Calculated properties

Formula  Symmetry  System  Theory  Remark  Result
gas-phase dissociative electron attachment e⁻ + SiI(OMe) → SiI⁻ + OCH3  -  -  ωB97M-V//ωB97X-D3(BJ)  not checked against measurements  thermochemical threshold energy at 0 K 3.29 eV
cyclo[C(C(CH2)(CH3))CHCHC(CH3)CHCH] adsorbate on the (0001) surface of ruthenium  -  -  rev-vdW-DF2  this method missed its lab check  adsorption energy (negative if bound) -3.99 eV; formation energy (against CH4(g) and H2(g)) 5.97 eV
product complex of the gas-phase protolysis Ir(EtCp)(chd) + CH3OH → Ir(CH3O)(chd) + EtCpH  -  singlet; EtCpH: 1-ethylcyclopentadiene, chd: 1,3-cyclohexadiene  r2SCAN-D4//ωB97X-D3(BJ)  not checked against measurements  enthalpy at 298 K relative to the separated reactants 53.8 kJ/mol
H transfer from adsorbed CHNH to the Ni/Si-terminated NiSi(010) surface (unit cell with b < a < c) to give CNH* and H*  -  -  r2SCAN+rVV10//rev-vdW-DF2  not checked against measurements  reaction energy (each species adsorbed separately) 0.53 eV
wurtzite AlN with 4.17% Mg and 4.17% Ti on the cation sublattice  -  stress-free, single Al44Mg2Ti2N48 special quasirandom structure, collective polarization reversal through the hexagonal-BN-like intermediate  LDA  the same calculation in r2SCAN+rVV10 missed its lab check; real films switch at far lower fields  intrinsic coercive field from the path's steepest slope (forward) 23.4 MV/cm; intrinsic coercive field from the path's steepest slope (backward) 23.1 MV/cm
the 180° domain wall on (010) in polar orthorhombic (Pca21) HfO2  -  with the tetragonal pattern reversed and the polar layers shifted by half a cell  r2SCAN  not checked against measurements  change in polarization across the wall (with oxygen staying in its cation tetrahedron) 104.2 μC/cm²
wurtzite OZn  P63mc  La_Zn  DD-RSH-CAM  -  distance from the La atom to its nearest neighbour, O (charge +1) 2.22 Å; displacement of the La atom from the lattice site (charge +1) 0.02 Å
orthorhombic B3CNb3  Cmcm  geometry optimized at the r²SCAN level, axis convention c < a < b  PBEsol  -  mean Fermi velocity 5.47 ×10⁵ m/s
BN  F-43m  Al on B's site  r2SCAN with HSE06 band edges  -  only stable charge 0.00 e
TiO2 in the rutile structure  -  (101) film strained 50% of the way to the lattice of IrO2, space group P21/c, the ideal rutile cell's axes  LDA  not checked against measurements  lattice constant a 4.577 Å; lattice constant b 4.496 Å; lattice constant c 2.923 Å; volume per formula unit 30.07 Å³; largest deviation of a cell angle from 90° 0.2 degrees
MFM capacitor at 0 V (ferroelectric: Pca21 HfO2 (001), both electrodes: Ni-terminated NiSi2 (001))  -  single-domain film of 8 cation layers, abrupt interfaces, fluorite NiSi2 coherently strained to the film, cubic fluorite as the polarization reference  PBEsol with a finer k-mesh on r2SCAN+rVV10 geometries  the same calculation in HSE06 missed its lab check; the electrode is strained by up to 6.7%  electron barrier (interface that the polarization points away from) 2.50 eV; electron barrier (interface that the polarization points toward) 2.60 eV; hole barrier (interface that the polarization points away from) 1.90 eV; hole barrier (interface that the polarization points toward) 1.80 eV
bare Mo(110)  -  surface Mo atom (bonded to 10 Mo, and to Cl of the adsorbate; level with the adsorbate-free surface's top heavy atom; one of 5 alike) beside reacted SiH2Cl2 (split into SiH2 (on Mo) and 2 × Cl (on Mo)), coverage 0.89 per nm²  r2SCAN on r2SCAN+rVV10 geometries  other products may be lower  Bader charge of Mo (ground state) 0.13 e; Bader charge of Mo (with the core hole, counting its charge) -0.30 e; range of the initial-state Mo 3d5/2 shifts over the like atoms (highest less lowest) 0.10 eV
polar orthorhombic (Pca21) Hf0.5Zr0.5O2 with Be on 3.12% of the cation sites and compensating vacancies on 1.56% of the O sites  -  (111) film, equibiaxial strain +2%, one SQS realization, cell contents Zr16Hf15BeO63  r2SCAN+rVV10  not checked against measurements  lattice constant a 5.282 Å; lattice constant b 5.087 Å; lattice constant c 5.107 Å
amorphous SiBCN with 8% H (modelled as Si28B24N54C8H10)  -  reaction Si-N + H2O → Si-OH + H-N of one molecule with one Si-N bond, at one 1.81 Å bond picked for a low product, with the attacked Si bonded to 4 N, and the leaving N to 2 B and 1 Si at angles of 98° and 110° to the bond, before the molecule comes  r2SCAN+rVV10  the glass is a bond-switching model  Bader charge of the attacked Si 3.07 e; Bader charge of the leaving N -2.27 e
wurtzite GaN with Gd on 33.3% of the cation sites  -  (0001) film at 0% biaxial strain, one quasi-random Ga32Gd16N48 cell  r2SCAN  the same calculation in r2SCAN+rVV10 missed its lab check  optical permittivity perpendicular to c 6.23; optical permittivity along c 6.26
sinoite (N2OSi2)  -  V_N–H_i pair, charge -1, spin 1/2, about C1 symmetry, nucleus: N with 3 Si at 1.71 to 1.78 Å, 3.21 Å from the atom with the most spin  r2SCAN on HSE06 geometries  this charge is never the stable one; in a test radical the isotropic part was over 25% off the all-electron value  isotropic ¹⁴N hyperfine coupling a 32.6 MHz; axial ¹⁴N hyperfine coupling b (A∥ = a + 2b) 2.29 MHz
porous methylated silica glass (SiCOH) containing two CH3 groups per three Si (modeled by Si27C18O45H54)  -  reaction Si-O + HBr → Si-Br + H-O of one molecule with one Si-O bond, for the bond with the lowest-energy transition state found  PBE0-D3(BJ) on r2SCAN+rVV10 geometries  barely checked against measurements; the glass is a bond-switching model; probably about 0.2 eV too low, to judge by coupled cluster on molecules  activation barrier (from the molecule's lowest state beside the bond) 1.13 eV
diamond cubic Si  -  Au_Si–F_i pair, charge 0, spin 1, about Cs symmetry, nucleus: Si with 4 Si at 2.35 to 2.37 Å, 3.83 Å from the atom with the most spin, mean of 2 alike  HSE06  the ground state is unsure; the isotropic part lacks core polarization  isotropic ²⁹Si hyperfine coupling a -10.7 MHz; axial ²⁹Si hyperfine coupling b (A∥ = a + 2b) -0.29 MHz
strontium replacing hafnium paired with a vacancy of oxygen at the 180-degree domain wall on (010) in polar orthorhombic (Pca21) HfO2  -  wall conserving the tetragonal pattern and polar-layer registry, q = 0 complex involving a 3-coordinate O site, at (0, 0, 0) and (0.25, -0.25, 0.25) in the paraelectric parent cell, one per 53 Å² of wall  r2SCAN+rVV10  not checked against measurements; the defect partly reverses its neighbours; the defect changes its form as the wall passes  size of its energy difference between the two domains 0.990 eV
w-ZnO:Mg with Mg at 50% of cation sites  -  stress-free, single Zn24Mg24O48 special quasirandom structure, lowest-barrier path found without constraints for polarization reversal in 48 formula units  HSE06 on r2SCAN+rVV10 geometries  -  calculated band gap (at the transition state) 3.77 eV
loss of Br⁻ from NCl2Br on gas-phase electron attachment to leave neutral NCl2  -  -  r2SCAN-D4//ωB97X-D3(BJ)  not checked against measurements  thermochemical threshold energy at 0 K -2.43 eV
TiI4 adsorbed on Si-terminated C54-TiSi2(111) precovered with 8.8 Si per nm²  -  1.36 nm² cell  optB88-vdW//rev-vdW-DF2  the same calculation in rev-vdW-DF2 missed its lab check on clean surfaces  adsorption energy (negative if bound) -1.03 eV
N(CH3)2 adlayer on the Al-terminated θ-CuAl2(001) surface  -  supercell area of 1.46 nm²  optB88-vdW//rev-vdW-DF2  not checked against measurements; the surface itself rearranges; at best metastable in rev-vdW-DF2; may be far too high, as forms that rebuild the surface were set aside  mean formation energy per adsorbate (6.2 per nm², against CH4(g), NH3(g) and H2(g)) 1.37 eV
unpassivated β-Si3N4 (10-10) surface  -  etch step CHF3(g) → CHF2 (on 1 N) + F (on 1 Si), with the surface's N-Si parted (CHF3 breaking its C-F bond), cell area 1.32 nm²  r2SCAN+rVV10  -  calculated gap of the thin slab with its surface states (before the step) 1.86 eV; calculated gap of the thin slab with its surface states (with the products adsorbed) 2.09 eV